First-principles data

| Crystal | Space group | Case | Method | Remark | Result |
|---|---|---|---|---|---|
| Pd2Si | P-62m | interstitial Sn (Sn_i) | PBEsol on r2SCAN geometries | not checked against measurements; a lower, disordered structure isn't counted | Sn defect formation energy (reference: elemental bulk Sn) 0.74 eV |
| pristine copper (111) substrate | - | Sn atom (bonded to 4 O, and to Cu of the surface) of intact adsorbed Sn(OMe)4, surface concentration Γ = 1.14 nm⁻² | RPBE ΔSCF on r2SCAN+rVV10 geometries | its lab check passed, but had no case like this; partly dissociated, with a bond stretched by over 18%; its calibration, in a metal, may not carry over | Sn 3d5/2 BE (vs. EF, one-point calibration to experiment) 485.41 eV |
| Si vacancy near the Si3N4/Si(001) interface | - | Δz = 5.4 Å into Si from interface 1, site with coordination 4 (all Si) | HSE | one site in one model | net spin moment, q = +2 0.00 Bohr magnetons; shortest Si–Si internuclear distance across the vacancy with defect charge q = +2 2.80 Å |
| third transition state in the aqueous cleavage of the Si-O bond of SiF3-OGa(OH)2(H2O) (a cluster model of a silicate of Ga) by acid hydrolysis with H3O⁺ | - | 3 further explicit waters, etchant at 1 mol/L, associative path; at this point: 2 H transfers | ωB97M-V/SMD//B3LYP-D4 | - | Wiberg bond index of the Si–O bond to the leaving group 0.70; intrinsic atomic orbital (IAO) charge on the Si center 1.99 e; intrinsic atomic orbital (IAO) charge of the departing oxygen -0.95 e |
| W substituting for Si at the Σ11 (113)[1-10] symmetric tilt grain boundary in fluorite NiSi2 | - | one solute atom per 0.72 nm² | r²SCAN | not checked against measurements; the cut leaves faces that lie above the crystal's plain ones | solute-induced change in the work of separation per solute atom in the Rice-Wang model, lowest-energy site on either fracture surface (negative = embrittling) 1.35 eV; change in work of separation per unit area (solute at its most stable site on either fracture surface) 0.30 J/m2; free-surface segregation energy from its most stable form, off the lattice sites beside an empty Si site, in bulk NiSi2 (negative if bound) (solute at its most stable site on either fracture surface) 0.60 eV |
| slab model of the orthorhombic Pca21 Hf0.5Zr0.5O2 (100) surface (free-standing, 6 cation layers) | - | polar axis c, Hf and Zr in alternating planes, 1×2 cell, bare, doped with 2 Lu for Hf and 1 O vacancy per 51 Å² cell, dopants in the second cation layer at the face with the lower vacuum level before doping | one-shot HSE06 on r2SCAN+rVV10 orbitals and geometries | not checked against measurements; the doped film is only metastable; the k-mesh can miss a band edge; 4f levels left out | ionization energy of the face with the higher pre-doping vacuum level 8.36 eV; ionization potential, face with the lower vacuum level before doping 8.69 eV; EA at the face with the higher vacuum level prior to doping 3.67 eV; χ at the face whose vacuum level was lower before doping 4.00 eV; calculated energy gap (counting any surface states) 4.69 eV |
| cubic diamond (C) | - | interstitial Cu (Cu_i), net charge -2, 1 unpaired e⁻, 1E20 defects/cc, free-carrier scattering omitted | r2SCAN + T-matrix and Boltzmann transport | this method missed its lab check on dopants that give free carriers; leaves out scattering by the defect's spin or reorientation | avg. phonon-defect relaxation rate 1/τ_def (f = 4 THz) 270 ns⁻¹; avg. phonon-defect relaxation rate 1/τ_def (f = 6 THz) 39 ns⁻¹; avg. phonon-defect relaxation rate 1/τ_def (f = 8 THz) 430 ns⁻¹; avg. phonon-defect relaxation rate 1/τ_def (f = 12 THz) 140 ns⁻¹; avg. phonon-defect relaxation rate 1/τ_def (f = 16 THz) 200 ns⁻¹; avg. phonon-defect relaxation rate 1/τ_def (f = 24 THz) 200 ns⁻¹ |
| monoclinic-phase HfO2(001) capacitor with TaN(001) electrodes | - | Hf atom (bonded to 5 O at 1.98 to 2.68 Å and 1 N at 2.10 Å; 2.6 Å from the defect's centre; 2.5 Å into the monoclinic HfO2(001) from the electrode's outer plane) at an O vacancy (1.9 Å into the monoclinic HfO2(001) from the electrode's outer plane) in a stack | LAK ΔSCF on r2SCAN geometries | atoms' shifts narrowly missed their lab check; one small model of the interface; the stack has a lower, rebuilt form; atoms move off their sites; the oxide's binding energies are probably too high | Hf 4f binding-energy shift from gaseous HfF4 (Fermi-level reference for the solid, vacuum-level reference for the gas) -9.28 eV |
| the fourth transition state in the aqueous cleavage of the Si-Si bond of SiH(NH2)2-SiH3 (a cluster model of silicon-rich nitride) by water | - | 3 further explicit waters, in pure water, associative path; at this point: Si-Si breaks | ωB97M-V/SMD//B3LYP-D4 | - | Wiberg bond index of the Si–Si bond to the leaving group 0.29; intrinsic atomic orbital (IAO) charge on the Si center 1.49 e; intrinsic atomic orbital (IAO) charge of the departing silicon -0.24 e |
| diffusion of the Mo self-interstitial along the coincidence interface of tetragonal MoSi2(110) with Ta-terminated WC-type TaN(0001) | - | periodic interface cell with 4:9 surface cells, 0.1° between the lattices, TaN strain 2.8% × 2.5% | RPBE | the same calculation in r2SCAN missed its lab check; an idealized interface; may depend on the cell's width; the defect's lowest form includes an antisite, and might come apart | segregation energy relative to the same defect in bulk MoSi2 (negative = favourable) -3.33 eV |
| hydroxylated m-HfO2(-111) with terminal and bridging OH coverages of 2.3 and 2.3 nm⁻² | - | surface Hf atom (bonded to 6 O, and to O of the adsorbate; 1.7 Å below the adsorbate-free surface's top heavy atom) beside the adsorbed product of the step O-H* + O-Hf(OtBu)3* → (O)2Hf(OtBu)2* + tBuOH (earlier: Hf(OtBu)4 binds at O-H and loses OtBu as tBuOH), surface concentration Γ = 0.76 nm⁻² | r2SCAN+rVV10 | the product may have lower forms | shortest Hf-O bond distance 2.06 Å; maximum Hf–O bond length 2.31 Å; Hf–O bond length to the adsorbate 2.26 Å |
| otherwise clean AlAs(110) | - | reaction CH3* + H* → CH4(g) (recombinative desorption) at two bonded surface atoms (Al-CH3 and As-H), 1.36 nm² cell | HSE06-D3(BJ)//r2SCAN+rVV10 | its k-points omit Γ, so the gap may be too wide | energy of the slab's lowest unoccupied state relative to the vacuum level after reaction and removal of any gas-phase product -3.80 eV |
| reaction Al(C2H5)* + H* → Al* + C2H6* on Al/Cu-terminated η2-CuAl(001) (axes b < c < a) | - | - | harmonic transition-state theory on RPBE//rev-vdW-DF2 | - | lg(k_rev/s⁻¹) at 300 °C, site-normalised, unit coverages -0.5 |
| H-terminated 4H-SiC(000-1) (one H per surface C atom) | - | etch step (*Si)3CH + H(g) → (*Si)2CH2 + *Si• (H• breaking the C-Si back bond, from the C side), in-plane cell area of 0.98 nm² | RPBE//r2SCAN+rVV10 | not checked against measurements; on the hexagonally stacked one of this polytype's two terraces | adsorption energy E_ads before reaction (negative = exothermic) 0.08 eV; product energy minus the sum of the isolated reactant energies 0.41 eV |
| Y impurity replacing Hf at the 180° DW on (010) in the polar o-phase (Pca2_1) of Hf0.5Zr0.5O2 | - | tetragonal pattern kept, polar layers in register, cation planes ordered alternately along c, -1% biaxial strain transverse to the polar axis, charge -1, defect at (0, 0, 0) (non-polar parent cell), 1 defect per 53 Å² of wall | r2SCAN on r2SCAN+rVV10 geometries | not checked against measurements; uncorrected for its images' field, which can attract the wall | energy difference between the two domains (absolute value) 0.000 eV |
| zinc-blende BN | - | N on the B site (NB), charge +1, spin 1/2, about C3v symmetry, nucleus: N with 4 B at 1.55 to 1.57 Å, 2.4 Å from the atom with the most spin, mean of 3 alike | DD-PBE0 on HSE06 geometries | - | isotropic ¹⁴N hfcc 6.13 MHz; axial part b of the ¹⁴N hyperfine interaction (A∥ = a_iso + 2b) 1.43 MHz; quadrupolar coupling constant CQ for nitrogen-14 -0.16 MHz; spin-up minus spin-down electron count in the atom's Voronoi cell 0.022 electrons |